- TaHfW2N4 in No. 25, Pmm2 configuration, 67% heteroatomic pairs: PET-MAD-S 1.6 (machine-learned potential) energy per atom referenced to the Pmm2-ordered phase with 44% unlike pairs -19.23 meV atom⁻¹